First-principles data

| compound | space group | functional | result |
|---|---|---|---|
| RbAcO2 | P63/mmc | a calculation of effective masses (r2SCAN on HSE06's structure, without spin-orbit coupling) | hole mass in the lightest direction 2.08 mₑ; hole mass in the heaviest direction 19.21 mₑ; holes' distance to the next band at their edge 0.04 eV; electrons' least distance to the next band, among the states near their edge 0.67 eV; holes' least distance to the next band, among the states near their edge 0.00 eV |
| SrGa2N2 | #166 | a calculation of effective masses (r2SCAN on HSE06's structure, without spin-orbit coupling) | hole mass in the lightest direction 0.13 mₑ; hole mass in the heaviest direction 1.21 mₑ; holes' distance to the next band at their edge 1.33 eV; electrons' least distance to the next band, among the states near their edge 1.69 eV; holes' least distance to the next band, among the states near their edge 1.23 eV |
| Li2SnO3 | #15 | a calculation of effective masses (r2SCAN on HSE06's structure, without spin-orbit coupling) | hole mass in the lightest direction 1.28 mₑ; hole mass in the heaviest direction 10.62 mₑ; holes' distance to the next band at their edge 0.25 eV; electrons' least distance to the next band, among the states near their edge 3.86 eV; holes' least distance to the next band, among the states near their edge 0.09 eV |
| Sr2AlAsO6 | #225 | a calculation of effective masses (r2SCAN on HSE06's structure, without spin-orbit coupling) | hole mass in the lightest direction 1.71 mₑ; hole mass in the heaviest direction 1.71 mₑ; holes' distance to the next band at their edge 0.00 eV; electrons' least distance to the next band, among the states near their edge 3.92 eV; holes' least distance to the next band, among the states near their edge 0.00 eV |
| Cd2BeO3 | Cmc21 | a calculation of effective masses (r2SCAN on HSE06's structure, without spin-orbit coupling) | hole mass in the lightest direction 0.79 mₑ; hole mass in the heaviest direction 7.31 mₑ; holes' distance to the next band at their edge 0.02 eV; electrons' least distance to the next band, among the states near their edge 3.90 eV; holes' least distance to the next band, among the states near their edge 0.00 eV; mean mass of the heavier carrier in r2SCAN 1.62 mₑ |
| HfSiTe4 | Cmc21 | a calculation of effective masses (r2SCAN on HSE06+D3's structure, without spin-orbit coupling) | hole mass in the lightest direction 0.43 mₑ; hole mass in the heaviest direction 0.98 mₑ; holes' distance to the next band at their edge 0.33 eV; electrons' least distance to the next band, among the states near their edge 0.00 eV; holes' least distance to the next band, among the states near their edge 0.22 eV |
| SnAsI | #160 | a calculation of effective masses (r2SCAN on HSE06+D3's structure, without spin-orbit coupling) | hole mass in the lightest direction 0.47 mₑ; hole mass in the heaviest direction 1.69 mₑ; holes' distance to the next band at their edge 0.00 eV; electrons' least distance to the next band, among the states near their edge 1.33 eV; holes' least distance to the next band, among the states near their edge 0.00 eV |
| NaYMo2O8 | I-4 | a calculation of effective masses (r2SCAN on HSE06's structure, without spin-orbit coupling) | hole mass in the lightest direction 2.47 mₑ; hole mass in the heaviest direction 12.11 mₑ; holes' distance to the next band at their edge 0.00 eV; electrons' least distance to the next band, among the states near their edge 0.39 eV; holes' least distance to the next band, among the states near their edge 0.00 eV; distance from the electrons' edge to the other spin's 0.00 eV |
| ZnGeSiO5 | #15 | a calculation of effective masses (r2SCAN on HSE06's structure, without spin-orbit coupling) | hole mass in the lightest direction 1.43 mₑ; hole mass in the heaviest direction 4.70 mₑ; holes' distance to the next band at their edge 0.73 eV; electrons' least distance to the next band, among the states near their edge 2.06 eV; holes' least distance to the next band, among the states near their edge 0.25 eV |
| GaSeBr | #156 | a calculation of effective masses (r2SCAN on HSE06+D3's structure, without spin-orbit coupling) | hole mass in the lightest direction 1.75 mₑ; hole mass in the heaviest direction 4.07 mₑ; holes' distance to the next band at their edge 0.00 eV; electrons' least distance to the next band, among the states near their edge 3.40 eV; holes' least distance to the next band, among the states near their edge 0.00 eV |
| K2ZrMoN4 | #82 | r2SCAN meta-GGA | hole mass in the lightest direction 1.19 mₑ; hole mass in the heaviest direction 2.57 mₑ; density-of-states mass of the holes 2.66 mₑ; holes' distance to the next band at their edge 0.00 eV; holes' least distance to the next band, among the states near their edge 0.00 eV; distance from the holes' edge to the other spin's 0.00 eV |
| In4GeSiS4 | #156 | a calculation of effective masses (r2SCAN on HSE06's structure, without spin-orbit coupling) | hole mass in the lightest direction 0.41 mₑ; hole mass in the heaviest direction 2.78 mₑ; holes' distance to the next band at their edge 0.00 eV; electrons' least distance to the next band, among the states near their edge 0.24 eV; holes' least distance to the next band, among the states near their edge 0.00 eV; distance from the electrons' edge to the other spin's 0.00 eV |
| Cu2Hg2AsI3 | #115 | a calculation of effective masses (r2SCAN on HSE06's structure, without spin-orbit coupling) | hole mass in the lightest direction 1.14 mₑ; hole mass in the heaviest direction 1.20 mₑ; holes' distance to the next band at their edge 0.07 eV; electrons' least distance to the next band, among the states near their edge 2.15 eV; holes' least distance to the next band, among the states near their edge 0.00 eV; mean mass of the heavier carrier in r2SCAN 1.18 mₑ |
| NaMgSb | #62 | a calculation of effective masses (r2SCAN on HSE06+D3's structure, without spin-orbit coupling) | hole mass in the lightest direction 0.22 mₑ; hole mass in the heaviest direction 2.75 mₑ; holes' distance to the next band at their edge 0.19 eV; electrons' least distance to the next band, among the states near their edge 0.00 eV; holes' least distance to the next band, among the states near their edge 0.09 eV; mean mass of the heavier carrier in r2SCAN 0.51 mₑ |
| Zn6SiO8 | #8 | a calculation of effective masses (r2SCAN on HSE06's structure, without spin-orbit coupling) | hole mass in the lightest direction 0.74 mₑ; hole mass in the heaviest direction 18.45 mₑ; holes' distance to the next band at their edge 0.51 eV; electrons' least distance to the next band, among the states near their edge 3.75 eV; holes' least distance to the next band, among the states near their edge 0.42 eV |
| ZrNBr | Pmmn | r2SCAN+D4 | hole mass in the lightest direction 0.41 mₑ; hole mass in the heaviest direction 14.77 mₑ; holes' distance to the next band at their edge 0.50 eV; mean electron mass within the layers 0.35 mₑ |
| ZnCN2 | I-42d | a calculation of effective masses (r2SCAN on HSE06's structure, without spin-orbit coupling) | hole mass in the lightest direction 1.12 mₑ; hole mass in the heaviest direction 4.95 mₑ; holes' distance to the next band at their edge 0.30 eV; least vertical distance from the electrons' band to the next, near its edge, in r2SCAN 0.95 eV; holes' least distance to the next band, among the states near their edge 0.02 eV |
| NaBeAs | #129 | a calculation of effective masses (r2SCAN on HSE06's structure, without spin-orbit coupling) | hole mass in the lightest direction 0.25 mₑ; hole mass in the heaviest direction 3.85 mₑ; holes' distance to the next band at their edge 0.00 eV; electrons' least distance to the next band, among the states near their edge 0.22 eV; holes' least distance to the next band, among the states near their edge 0.00 eV; mean mass of the heavier carrier in r2SCAN 0.46 mₑ |
| LaGaN2 | #122 | a calculation of effective masses (r2SCAN on HSE06's structure, without spin-orbit coupling) | hole mass in the lightest direction 0.88 mₑ; hole mass in the heaviest direction 2.88 mₑ; holes' distance to the next band at their edge 0.50 eV; electrons' least distance to the next band, among the states near their edge 0.83 eV; holes' least distance to the next band, among the states near their edge 0.35 eV |
| Ba2LuNbO6 | #225 | a calculation of effective masses (r2SCAN on HSE06's structure, without spin-orbit coupling) | hole mass in the lightest direction 1.91 mₑ; hole mass in the heaviest direction 1.91 mₑ; holes' distance to the next band at their edge 0.03 eV; electrons' least distance to the next band, among the states near their edge 0.00 eV; holes' least distance to the next band, among the states near their edge 0.00 eV |
| TlCdBO3 | #198 | a calculation of effective masses (r2SCAN on HSE06's structure, without spin-orbit coupling) | hole mass in the lightest direction 3.80 mₑ; hole mass in the heaviest direction 3.80 mₑ; holes' distance to the next band at their edge 0.24 eV; electrons' least distance to the next band, among the states near their edge 0.00 eV; holes' least distance to the next band, among the states near their edge 0.00 eV; distance from the electrons' edge to the other spin's 0.00 eV |
| Y2GeBr2 | R-3m | r2SCAN+D4 | hole mass in the lightest direction 0.75 mₑ; hole mass in the heaviest direction 25.33 mₑ; holes' distance to the next band at their edge 0.00 eV; mean electron mass within the layers 0.26 mₑ |
| ZnSiO3 ilmenite | - | a calculation of effective masses (r2SCAN on HSE06's structure, without spin-orbit coupling) | hole mass in the lightest direction 2.07 mₑ; hole mass in the heaviest direction 4.92 mₑ; holes' distance to the next band at their edge 0.16 eV; electrons' least distance to the next band, among the states near their edge 3.17 eV; holes' least distance to the next band, among the states near their edge 0.00 eV |
| HfSnO4 | P21212 | a calculation of effective masses (r2SCAN on HSE06's structure, without spin-orbit coupling) | hole mass in the lightest direction 3.23 mₑ; hole mass in the heaviest direction 9.01 mₑ; holes' distance to the next band at their edge 0.12 eV; electrons' least distance to the next band, among the states near their edge 1.49 eV; holes' least distance to the next band, among the states near their edge 0.00 eV |